According to HSE06 on r²SCAN geometries, a Zn atom (bonded to 4 O; 2.65 Å from the defect) at an O vacancy with one H 2.1 Å away (charge -1; as H on metal; the missing O was bonded to 2 In and 2 Zn; the metals nearest to the vacant site are In at 1.4 Å, Zn at 2.2 Å, Zn at 2.6 Å, Zn at 2.7 Å and In at 2.7 Å) in amorphous InGaZnO_x (In/Ga/Zn molar ratio 5/1/6) (remark: such values missed their lab check; a learned potential made the glass; the structure isn't a minimum in HSE06; it may ionize in a larger cell; metals trap two of the electrons, and in HSE06 such forms are almost never as stable as charge +1) has a C_Q (e²qQ/h) of ⁶⁷Zn of 21.1 MHz.
At the HSE06 on r²SCAN geometries level, a Zn atom (bonded to 4 O; 3.51 Å from the defect) at an O vacancy with one H 2.3 Å away (charge -1; as H on metal; the missing O was bonded to 1 Ga and 3 Zn; the metals nearest to the vacant site are Ga at 1.5 Å, Zn at 1.7 Å, Zn at 1.7 Å, Zn at 2.6 Å and In at 3.4 Å) in amorphous InGaZnO_x (In/Ga/Zn molar ratio 1/3/6) (remark: such values missed their lab check; a learned potential made the glass; metals trap two of the electrons, and in HSE06 such forms are almost never as stable as charge +1) shows a C_Q (e²qQ/h) of ⁶⁷Zn of 23.6 MHz.
At the r²SCAN level, a Zn atom (bonded to 4 O; 3.83 Å from the defect) at interstitial H (charge -1; as H on metal; nearest metals Ga at 1.7 Å, In at 2.1 Å, Zn at 3.5 Å, Ga at 3.6 Å and Ga at 3.8 Å) in amorphous InGaZnO_x (In/Ga/Zn molar ratio 1/2/1) (remark: such values missed their lab check; a learned potential made the glass; usually not the lowest form at this charge; includes a lasting rearrangement of the glass) shows a C_Q (e²qQ/h) of ⁶⁷Zn of 26.5 MHz and an electric field gradient asymmetry parameter of 0.87.
According to LAK on r²SCAN geometries, a Zn atom (bonded to 4 O; 2.94 Å from the defect) at an O vacancy holding two H (charge 0; as two H on metals; the missing O was bonded to 3 Ga; nearest metals Ga at 1.7 Å, Ga at 1.9 Å, Ga at 2.0 Å, Ga at 3.2 Å and Zn at 3.2 Å) in non-crystalline Ga-Zn oxide of metal composition Ga:Zn = 5:1 (remark: such values missed their lab check; a learned potential made the glass; includes a lasting rearrangement of the glass) has a C_Q (e²qQ/h) of ⁶⁷Zn of -13.4 MHz.
At the r²SCAN with semicore states level, a Zn atom (bonded to 4 O at 1.90 to 2.06 Å) in non-crystalline Ga-Zn oxide of metal composition Ga:Zn = 1:5 (quenched structure 3, no defects) (remark: such values missed their lab check; a learned potential made the glass) shows a C_Q (e²qQ/h) of ⁶⁷Zn of -18.1 MHz.
At the LAK on r²SCAN geometries level, a Zn atom (bonded to 4 O; 3.97 Å from the defect) at interstitial H (charge -1; as H on metal; nearest metals In at 1.8 Å, In at 2.3 Å, Ga at 2.4 Å, Ga at 2.7 Å and Ga at 3.1 Å) in amorphous InGaZnO_x (In/Ga/Zn molar ratio 1/3/2) (remark: such values missed their lab check; a learned potential made the glass; usually not the lowest form at this charge; includes a lasting rearrangement of the glass) shows a C_Q (e²qQ/h) of ⁶⁷Zn of 22.4 MHz.
According to LAK on r²SCAN geometries, a Zn atom (bonded to 4 O; 2.71 Å from the defect) at an O vacancy with one H 2.6 Å away (charge +1; as H on metal; the missing O was bonded to 1 In and 3 Zn; the metals nearest to the vacant site are Zn at 2.4 Å, Zn at 2.6 Å, Zn at 2.7 Å, In at 2.9 Å and Zn at 3.1 Å) in amorphous In-Zn oxide (In:Zn = 1:5) (remark: such values missed their lab check; a learned potential made the glass; includes a lasting rearrangement of the glass) has a C_Q (e²qQ/h) of ⁶⁷Zn of -33.9 MHz.
According to r²SCAN with semicore states, a Zn atom (bonded to 4 O at 1.89 to 2.04 Å) in amorphous In-Zn oxide (In:Zn = 1:1) (defect-free, quenched sample 7) (remark: such values missed their lab check; a learned potential made the glass) has a C_Q (e²qQ/h) of ⁶⁷Zn of 20.1 MHz.
According to LAK on r²SCAN geometries, a Zn atom (bonded to 4 O at 1.97 to 2.04 Å) in amorphous In-Ga-Zn oxide (In:Ga:Zn = 5:1:3) (defect-free, quenched sample 5) (remark: such values missed their lab check; a learned potential made the glass; the sign means little, as η is near 1) has a C_Q (e²qQ/h) of ⁶⁷Zn of 9.8 MHz.
According to LAK on r²SCAN geometries, a Zn atom (bonded to 4 O; 3.59 Å from the defect) at an O vacancy (charge +2; the missing O was bonded to 2 Ga and 1 Zn; nearest metals Ga at 1.8 Å, Zn at 2.5 Å, Ga at 2.6 Å, Ga at 2.7 Å and Ga at 3.4 Å) in amorphous Ga-Zn oxide (Ga:Zn = 1:1) (remark: such values missed their lab check; a learned potential made the glass; includes a lasting rearrangement of the glass) has a C_Q (e²qQ/h) of ⁶⁷Zn of 32.0 MHz.
According to r²SCAN with semicore states, a Zn atom (bonded to 4 O at 1.88 to 2.10 Å) (the higher in coupling of 2 such) in amorphous Ga-Zn oxide (Ga:Zn = 1:2) (defect-free, quenched sample 7) (remark: such values missed their lab check; a learned potential made the glass) has a C_Q (e²qQ/h) of ⁶⁷Zn of 32.5 MHz.
At the r²SCAN level, a Zn atom (bonded to 4 O; 2.33 Å from the defect) at interstitial H (charge +1; as a hydroxyl; nearest metals Zn at 2.3 Å, Ga at 2.5 Å, In at 2.6 Å, In at 3.4 Å and In at 3.4 Å) in amorphous In-Ga-Zn oxide (In:Ga:Zn = 4:1:1) (remark: such values missed their lab check; a learned potential made the glass; includes a lasting rearrangement of the glass) shows a C_Q (e²qQ/h) of ⁶⁷Zn of 30.1 MHz and an electric field gradient asymmetry parameter of 0.35.
According to r²SCAN, a Zn atom (neighbours O at 1.82, 1.95, 2.01 and 2.12 Å; nearest metal Ga at 2.83 Å; 3.87 Å from the defect) at interstitial H (charge +1; as a hydroxyl; nearest metals Zn at 2.5 Å, In at 2.5 Å, Ga at 2.7 Å, In at 2.7 Å and In at 2.9 Å) in amorphous In-Ga-Zn oxide (In:Ga:Zn = 2:1:1) (remark: such values missed their lab check; a learned potential made the glass; includes a lasting rearrangement of the glass) has a C_Q (e²qQ/h) of ⁶⁷Zn of -30.8 MHz and an electric field gradient asymmetry parameter of 0.58.
At the LAK on r²SCAN geometries level, a Zn atom (bonded to 3 O; to 4 O without the defect; 1.77 Å from the defect) at an O vacancy (charge 0; the missing O was bonded to 1 In, 1 Ga and 2 Zn; nearest metals Ga at 1.3 Å, Zn at 1.8 Å, Zn at 1.9 Å, In at 2.4 Å and In at 3.3 Å) in amorphous InGaZnO_x (In/Ga/Zn molar ratio 2/3/1) (remark: such values missed their lab check; a learned potential made the glass) shows a C_Q (e²qQ/h) of ⁶⁷Zn of 12.4 MHz.
At the LAK on r²SCAN geometries level, a Zn atom (bonded to 4 O; 3.73 Å from the defect) at an O vacancy holding one H (charge +1; as H on metal; the missing O was bonded to 1 In and 2 Ga; nearest metals Ga at 1.9 Å, Ga at 2.2 Å, In at 2.8 Å, In at 3.4 Å and In at 3.5 Å) in amorphous InGaZnO_x (In/Ga/Zn molar ratio 3/1/1) (remark: such values missed their lab check; a learned potential made the glass; the sign means little, as η is near 1) shows a C_Q (e²qQ/h) of ⁶⁷Zn of -19.5 MHz.
At the r²SCAN with semicore states level, a Zn atom (bonded to 4 O at 1.94 to 1.98 Å) in non-crystalline In-Zn oxide of metal composition In:Zn = 1:3 (quenched structure 6, no defects) (remark: such values missed their lab check; a learned potential made the glass) shows a C_Q (e²qQ/h) of ⁶⁷Zn of 17.5 MHz.
According to r²SCAN, a Zn atom (bonded to 4 O; 3.49 Å from the defect) at interstitial H (charge -1; as H on metal; nearest metals Zn at 1.7 Å, Zn at 1.7 Å, Zn at 2.6 Å, Zn at 2.7 Å and Zn at 2.9 Å) in amorphous In-Zn oxide (In:Zn = 1:2) (remark: such values missed their lab check; a learned potential made the glass; usually not the lowest form at this charge; includes a lasting rearrangement of the glass) has a C_Q (e²qQ/h) of ⁶⁷Zn of 21.2 MHz and an electric field gradient asymmetry parameter of 0.82.
At the r²SCAN level, a Zn atom (bonded to 4 O; 2.58 Å from the defect) at an O vacancy (charge +2; the missing O was bonded to 2 In and 2 Zn; nearest metals Zn at 1.8 Å, In at 2.6 Å, Zn at 2.6 Å, In at 2.7 Å and In at 3.4 Å) in amorphous InGaZnO_x (In/Ga/Zn molar ratio 2/1/3) (remark: such values missed their lab check; a learned potential made the glass; includes a lasting rearrangement of the glass) shows a C_Q (e²qQ/h) of ⁶⁷Zn of 18.5 MHz and an electric field gradient asymmetry parameter of 0.67.
At the LAK on r²SCAN geometries level, a Zn atom (bonded to 4 O; 3.56 Å from the defect) at an O vacancy (charge 0; the missing O was bonded to 3 In and 1 Zn; nearest metals In at 1.9 Å, Zn at 1.9 Å, In at 2.1 Å, In at 3.2 Å and Zn at 3.5 Å) in amorphous InGaZnO_x (In/Ga/Zn molar ratio 3/2/1) (remark: such values missed their lab check; a learned potential made the glass; it may ionize in a larger cell) shows a C_Q (e²qQ/h) of ⁶⁷Zn of -20.1 MHz.
At the LAK on r²SCAN geometries level, a Zn atom (bonded to 4 O; 3.63 Å from the defect) at interstitial H (charge -1; as a hydroxyl; nearest metals Zn at 2.5 Å, Zn at 2.5 Å, Zn at 2.5 Å, Zn at 2.8 Å and Ga at 3.2 Å) in amorphous InGaZnO_x (In/Ga/Zn molar ratio 1/1/4) (remark: such values missed their lab check; a learned potential made the glass; it may ionize in a larger cell; metals trap two of the electrons, and in HSE06 such forms are almost never as stable as charge +1; the sign means little, as η is near 1) shows a C_Q (e²qQ/h) of ⁶⁷Zn of 13.9 MHz.
At the LAK on r²SCAN geometries level, a Zn atom (bonded to 4 O; 3.81 Å from the defect) (the higher in coupling of 2 such) at an O vacancy (charge 0; the missing O was bonded to 2 Ga and 1 Zn; nearest metals Ga at 1.4 Å, Ga at 1.7 Å, Zn at 2.1 Å, Ga at 3.5 Å and Ga at 3.8 Å) in non-crystalline Ga-Zn oxide of metal composition Ga:Zn = 2:1 (remark: such values missed their lab check; a learned potential made the glass) shows a C_Q (e²qQ/h) of ⁶⁷Zn of 47.5 MHz.
According to HSE06 on r²SCAN geometries, a Zn atom (bonded to 4 O; 2.36 Å from the defect) at interstitial H (charge +1; as a hydroxyl; nearest metals Zn at 2.4 Å, In at 2.6 Å, In at 2.7 Å, In at 3.0 Å and In at 3.1 Å) in non-crystalline In-Zn oxide of metal composition In:Zn = 5:1 (remark: such values missed their lab check; a learned potential made the glass) has a C_Q (e²qQ/h) of ⁶⁷Zn of -16.1 MHz.
According to r²SCAN, a Zn atom (bonded to 4 O; 2.60 Å from the defect) at an O vacancy holding two H (charge +2; as one H on metal and a hydroxyl; the missing O was bonded to 1 In, 1 Ga and 2 Zn; nearest metals Zn at 1.9 Å, Zn at 2.0 Å, Ga at 2.2 Å, In at 2.4 Å and Ga at 3.5 Å) in amorphous InGaZnO_x (In/Ga/Zn molar ratio 1/4/1) (remark: such values missed their lab check; a learned potential made the glass; the structure isn't a minimum in HSE06) has a C_Q (e²qQ/h) of ⁶⁷Zn of 37.8 MHz and an electric field gradient asymmetry parameter of 0.37.
At the r²SCAN with semicore states level, a Zn atom (bonded to 4 O at 1.91 to 2.08 Å) in amorphous InGaZnO_x (In/Ga/Zn molar ratio 2/1/2) (quenched structure 6, no defects) (remark: such values missed their lab check; a learned potential made the glass) shows a C_Q (e²qQ/h) of ⁶⁷Zn of 19.0 MHz.